With DFT (r2SCAN), we obtain for Ba2AuGe (P21/m) a mean Bader basin volume (Ba) of 31.2 Å³, a mean Bader basin volume (Au) of 36.5 Å³ and a mean Bader basin volume (Ge) of 36.3 Å³.
With DFT (r2SCAN), we obtain for orthorhombic Nb1 Pt1 Ta6 (Amm2, no. 38) a reflectance (450 nm) of 58 %, a reflectance (550 nm) of 63 %, a reflectance (633 nm) of 66 % and a reflectance (650 nm) of 67 %.
Calculations on monoclinic K3 Pb2 Se6 U1 (C2/m, no. 12) with r2SCAN+rVV10 yield a volume of 30 Å³/atom.
With DFT (r2SCAN), we obtain for orthorhombic Au1 Fe2 Sc6 (Immm, no. 71) a volume of 20 Å³/atom.
Calculations on hexagonal As2 Ca1 Ni2 Sc1 (P6$_3$/mmc, no. 194) with DFT (r2SCAN) yield a states at the Fermi level per eV per atom of its element (Ca 3d) of 0.17, a states at the Fermi level per eV per atom of its element (Sc 3d) of 0.22, a states at the Fermi level per eV per atom of its element (Ni 3d) of 0.59, a states at the Fermi level per eV per atom of its element (As 4s) of 0.010 and a states at the Fermi level per eV per atom of its element (As 4p) of 0.31.
Calculations on tetragonal Al1 Cs2 F4 H1 (P4/mmm, no. 123) with r2SCAN shifted to the HSE06 gap yield a refractive index at 589 nm (across c) of 1.47 and a refractive index at 589 nm (along c) of 1.52.
Calculations on WRh7 (Fm-3m) with DFT (r2SCAN) yield an elastic constant (C11) of 468 GPa, an elastic constant (C12) of 210 GPa and an elastic constant (C44) of 208 GPa.
Calculations on orthorhombic Al1 As2 Cs1 Zn1 (Cmme, no. 67) with r2SCAN+rVV10 yield an elastic constant (C44) of 15.9 GPa, an elastic constant (C55) of 9.3 GPa and an elastic constant (C66) of 14.2 GPa.
Calculations on monoclinic C$_{12}$H$_8$B$_2$Br$_2$O$_2$ (P2$_1$/c, no. 14) with r2SCAN+rVV10 yield an electrons per atom (filled shells, O 2p) of 4.9, a band centre from the valence band top (filled shells, O 2p) of -4.44 eV, an electrons per atom (filled shells, Br 4p) of 5.0 and a band centre from the valence band top (filled shells, Br 4p) of -2.33 eV.
With DFT (r2SCAN), we obtain for orthorhombic Ce1 Mn1 Si2 (Cmcm, no. 63) a field gradient Vzz (Mn) of -1.24 ×10²¹ V/m², a field gradient's asymmetry (Mn) of 0.26, a quadrupole coupling size (Mn) of 9.87 MHz and a highest NQR line (Mn) of 2.92 MHz.
Calculations on Cd6TiO8 (Fm-3m) with DFT (r2SCAN) yield a formation energy of -1.6 eV/atom.
With r2SCAN+rVV10, we obtain for In3ZrF7 (P1) an electron effective mass of 0.67 m_e.